Computed values

At the DFT-PBEsol level, Sb substituting for Zn (site 1 of 3) in Zn5Se4Te [I-4m2] (20% Sb) shows a lattice constant a of 3.989 Å, a lattice constant c of 31.89 Å, a mean distance from the doped site to its 4 nearest neighbours of 2.969 Å and a change in volume per atom of 8.116 %.
At the rev-vdW-DF2 level, chromium replacing platinum (Cr_Pt) (site 2 of 3) in Pt3SSe5 [P3m1] (1 of 12 replaced) shows a lattice constant a of 3.741 Å, a lattice constant c of 14.95 Å, a mean distance from the doped site to its 6 nearest neighbours of 2.487 Å and a change in volume per atom of -0.124 %.
According to DFT-PBE, a (110) slab of GaSb (~9 Å thick) has a lattice constant a of 4.392 Å, a lattice constant b of 6.211 Å, a mean distance to the nearest neighbour of 2.680 Å and a height between the outermost atoms of 7.193 Å.
At the PBE+D3(BJ) level, MoReS4 [Cm] shows a lattice constant a of 12.14 Å, a lattice constant b of 3.115 Å, a lattice constant c of 5.460 Å, a density of 6.678 g/cm³, a mean distance to the nearest neighbour of 2.385 Å and a β of the conventional cell of 98.75 °.
At the DFT-r2SCAN level, VNbO4 [I4_1md] shows a lattice constant a of 6.625 Å, a lattice constant c of 6.021 Å, a density of 5.225 g/cm³, a mean distance to the nearest neighbour of 1.959 Å and a shortest distance between two atoms of 1.930 Å.
According to DFT-r2SCAN, chlorine replacing sulfur (Cl_S) in defect chalcopyrite ZnGa2S4 [I-4] (1 of 20 replaced) has a lattice constant a of 5.356 Å, a lattice constant c of 10.44 Å, a mean distance from the doped site to its 3 nearest neighbours of 2.544 Å and a change in volume per atom of 2.023 %.
At the PBE+D3(BJ) level, indium replacing tungsten (In_W) in WVS4 [P-6m2] (1 of 4 replaced) shows a lattice constant a of 3.222 Å, a lattice constant c of 11.75 Å, a mean distance from the doped site to its 6 nearest neighbours of 2.548 Å and a change in volume per atom of 4.007 %.
At the DFT-PBEsol level, ordered InP0.5As0.5 [P3m1] shows a lattice constant a of 4.221 Å and a lattice constant c of 6.938 Å.
According to DFT-PBEsol, indium replacing tin (In_Sn) in Au2ZnSnTe4 [I-42m] (1 of 4 replaced) has a lattice constant a of 6.259 Å, a lattice constant c of 12.56 Å, a mean distance from the doped site to its 4 nearest neighbours of 2.814 Å and a change in volume per atom of -0.436 %.
According to rev-vdW-DF2, tantalum replacing molybdenum (Ta_Mo) (site 3 of 3) in WMo3S4Te4 [Pm] (1 of 6 replaced) has a lattice constant a of 5.801 Å, a lattice constant b of 3.350 Å, a lattice constant c of 13.54 Å, a mean distance from the doped site to its 6 nearest neighbours of 2.611 Å and a change in volume per atom of 0.584 %.
At the DFT-PBEsol level, BSb [F-43m] shows a lattice constant a of 5.225 Å, a density of 6.175 g/cm³, a mean distance to the nearest neighbour of 2.262 Å and a mean distance from Sb to its 4 nearest neighbours of 2.262 Å.
According to DFT-r2SCAN, SnGe2Si9 [Cm] has a lattice constant a of 17.19 Å, a lattice constant b of 3.937 Å, a lattice constant c of 7.876 Å, a density of 3.308 g/cm³, a mean distance to the nearest neighbour of 2.377 Å and a β of the conventional cell of 103.2 °.